Calculated properties

TiO2 (101) [I41/amd] deposited on cubic CaF2 (111) by r²SCAN+rVV10 => work of separation 0.656 J/m², shortest distance across 2.07 Å, interface dipole 1.33 eV
P63/m Nb3Se4(11-20) on R-3m PtTe(0001), fit 2 by r²SCAN+rVV10 => work of separation 0.420 J/m², shortest distance across 2.97 Å, contact potential -0.0866 eV
P42/nmc ZrO2(001) on P-4m2 InGaP2(001) [zincblende (100)] by r²SCAN+rVV10 => work of separation 0.564 J/m², shortest distance across 1.94 Å, interface dipole -0.537 eV
Fm-3m Au(100) on Pnma SrZnO2(101), fit 2 by r²SCAN+rVV10 (remark: this method failed a lab check: work of separation) => work of separation 1.05 J/m²